{"compound": "Th diffusion along the coherent interface of Ir(111) with Ru(0001)", "system": "1:1 interface supercell, azimuthal rotation 0°, misfit strain of 0.5% and 0.5% taken up by Ru", "method": "GGA-PBEsol", "remark": "the same calculation in r2SCAN missed its lab check; an idealized interface", "migration energy of the Th–vacancy pair on Ir sites along [-101] [eV]": 2.73, "migration energy of the Th–vacancy pair on Ir sites along [1-21] [eV]": 2.73}